rhombohedral Co(OH)3 (R3c); r2SCAN+U+rVV10, harmonic; lowest ω_opt(Γ) (r2SCAN+U, < 0 if imaginary) 189 cm-1; max. phonon frequency at q = 0 (r2SCAN+U, without NAC) 3460 cm-1; lowest phonon frequency at cell-doubling wave vectors (r2SCAN+U, negative if imaginary) 157 cm-1; wavenumber of the largest imaginary mode at the r²SCAN+U level (written as negative, 0 if absent) 0 cm-1; phonon ω_max (r2SCAN+U) 3481 cm-1; mean phonon wavenumber at the r²SCAN+U level 1005 cm-1
trigonal Cd2V2O7 (P-31m); r2SCAN+U, harmonic; lowest ω_opt(Γ) (r2SCAN+U, < 0 if imaginary) 58 cm-1; max. phonon frequency at q = 0 (r2SCAN+U, without NAC) 929 cm-1; lowest phonon frequency at cell-doubling wave vectors (r2SCAN+U, negative if imaginary) 32 cm-1; wavenumber of the largest imaginary mode at the r²SCAN+U level (written as negative, 0 if absent) 0 cm-1; phonon ω_max (r2SCAN+U) 1021 cm-1; mean phonon wavenumber at the r²SCAN+U level 364 cm-1
tetragonal SrCrCl4 (I4/mcm); harmonic phonons (r2SCAN+U+rVV10, with PBE+U's Born charges); lowest ω_opt(Γ) (r2SCAN+U, < 0 if imaginary) 46 cm-1; max. phonon frequency at q = 0 (r2SCAN+U, without NAC) 314 cm-1; lowest phonon frequency at cell-doubling wave vectors (r2SCAN+U, negative if imaginary) 17 cm-1; wavenumber of the largest imaginary mode at the r²SCAN+U level (written as negative, 0 if absent) 0 cm-1; phonon ω_max (r2SCAN+U) 355 cm-1; mean phonon wavenumber at the r²SCAN+U level 160 cm-1
CsRbNi2F6 (Fm-3m), element: Ni; harmonic phonons (r2SCAN+U, with PBE+U's Born charges); lowest ω_opt(Γ) (r2SCAN+U, < 0 if imaginary) 100 cm-1; max. phonon frequency at q = 0 (r2SCAN+U, without NAC) 459 cm-1; lowest phonon frequency at cell-doubling wave vectors (r2SCAN+U, negative if imaginary) 79 cm-1; wavenumber of the largest imaginary mode at the r²SCAN+U level (written as negative, 0 if absent) 0 cm-1; phonon ω_max (r2SCAN+U) 459 cm-1; mean phonon wavenumber at the r²SCAN+U level 219 cm-1
tetragonal Sr2CoO3Cl (I4mm); harmonic phonons (r2SCAN+U, with PBE+U's Born charges); lowest ω_opt(Γ) (r2SCAN+U, < 0 if imaginary) 88 cm-1; max. phonon frequency at q = 0 (r2SCAN+U, without NAC) 678 cm-1; lowest phonon frequency at cell-doubling wave vectors (r2SCAN+U, negative if imaginary) 25 cm-1; wavenumber of the largest imaginary mode at the r²SCAN+U level (written as negative, 0 if absent) 0 cm-1; phonon ω_max (r2SCAN+U) 701 cm-1; mean phonon wavenumber at the r²SCAN+U level 255 cm-1